CoCa2SrF8 (P2/m) by r2SCAN+U and HSE06 -> electronic dielectric constant 2.22, ionic part of the relative permittivity 12.5, index of refraction 1.49, refractive index anisotropy (Δn) 0.008, normal-incidence reflectance below the band gap 0.039, optical polarizability 11.0 Å³ per formula unit
FeNa4O4 (P-1) by HSE06 -> electronic dielectric constant 3.06, index of refraction 1.75, refractive index anisotropy (Δn) 0.162, normal-incidence reflectance below the band gap 0.074, optical polarizability 11.5 Å³ per formula unit
Na4NpO4(OH)3·2H2O (P-1) by HSE06 -> electronic dielectric constant 2.44, index of refraction 1.56, refractive index anisotropy (Δn) 0.055, normal-incidence reflectance below the band gap 0.048, optical polarizability 17.8 Å³ per formula unit
Mn2CaF6 (P4_2/mnm) by r2SCAN+U and HSE06 -> electronic dielectric constant 2.16, ionic part of the relative permittivity 5.01, index of refraction 1.47, refractive index anisotropy (Δn) 0.030, normal-incidence reflectance below the band gap 0.036, optical polarizability 8.39 Å³ per formula unit